1. monoclinic lithium titanium vanadium oxide Li2Ti7V2O19 (C2/m): r2SCAN net magnetic moment 0.07 μB/atom
2. 24R-SiC, (0001) plane strained biaxially by +2.4%, remaining dimensions unchanged: MACE-MPA-0 (machine-learned potential) energy relative to the unstrained cell 21.50 meV/atom, mean in-plane stress, positive in tension 12.95 GPa